Computed values

Compound & Space group & Method & Photon energy hν at the 1 per micron onset of direct absorption [eV] & Computed excess of the optical onset over the energy gap [eV] & Photon energy hν at the 10 per micron onset of direct absorption [eV] & Direct optical absorption coefficient α at λ = 589 nm [per μm] & Ideal solar cell efficiency for a 0.5 μm thick absorber with direct absorption only [%] \\
\hline
K$_3$Pu(BO$_3$)$_2$ & C2/m & r2SCAN shifted to the HSE06 gap & 3.26 & 0.28 & 5.42 & 0.00 & 2.6 \\